DFT results

RPBE//rev-vdW-DF2 gives CH₂C(O)CHC(CH)O* + O* -> CH₂C(O)CHC(C)O* + OH* on Ru (101̄1) (remark: not checked against measurements) a reaction energy at infinite separation of the adsorbed species of 0.23 eV. rev-vdW-DF2 gives the surface reaction cyclo[CCHCHCHCHCH](ads) → cyclo[CCCHCHCHCH](ads) + H(ads) on Mo(321) (remark: not checked against measurements) a reaction energy at infinite separation of the adsorbed species of -0.59 eV. ωB97M-V//r²SCAN+rVV10 predicts that the reaction OH* + nPrCOOH → C4H7O2* + H2O (nPrCOOH = butanoic acid) on methylated amorphous SiO2 (a model of SiOCH), with 2.8 Si-CH3 and 1.4 OH per nm² (1.45 nm² cell) (remark: not checked against measurements; one patch of a glass that a learned potential made; the slab may have a lower form) has a reaction energy from the separated reactants to the adsorbed products of -0.49 eV, a reaction energy from the separated reactants to the separated products of -0.13 eV and a desorption energy of the gaseous by-product of 0.37 eV.